| Formula | Symmetry | Theory | Result |
|---|---|---|---|
| Mg2 Pd3 Y3 | P6₃/mcm | r²SCAN | E_form -0.73 eV atom⁻¹ |
| Au1 In1 P2 | C2/m | r²SCAN | reflectivity (450 nm) 46 %; reflectivity (550 nm) 52 %; reflectivity (633 nm) 55 %; reflectivity (650 nm) 55 % |